Computed values

crystal & symmetry & method & remark & result \\
\hline
Ho$_{3}$PON$_{4}$ & I4/mcm, No. 140 & HSE & 4f levels left out & theoretical minimum direct band gap 2.98 eV \\
CdMnSe$_{2}$ & P3m1, No. 156 & HSE & - & theoretical minimum direct band gap 2.31 eV \\
Cs$_{2}$PtPa$_{3}$O$_{12}$ & R-3m, No. 166 & HSE & - & theoretical minimum direct band gap 0.87 eV \\
RbPbTaS4 & P21/m & HSE & - & theoretical minimum direct band gap 3.43 eV; theoretical band gap with SOC 3.04 eV; theoretical lowest direct energy gap with spin–orbit effects 3.09 eV \\
(NH$_{4}$)$_{4}$P$_{4}$S$_{8}$·2H$_{2}$O & Pbam, No. 55 & HSE & - & theoretical minimum direct band gap 3.71 eV; theoretical band gap with SOC 3.57 eV \\
PbRu$_{2}$O$_{6}$ & P-31m, No. 162 & HSE & - & theoretical minimum direct band gap 1.61 eV \\
Rb$_{2}$PmSmTe$_{4}$ & P2/m, No. 10 & HSE & 4f levels left out & theoretical minimum direct band gap 1.90 eV; theoretical band gap with SOC 1.61 eV; theoretical lowest direct energy gap with spin–orbit effects 1.61 eV \\
BaPu$_{2}$F$_{8}$ & P-1, No. 2 & HSE & - & theoretical minimum direct band gap 3.56 eV \\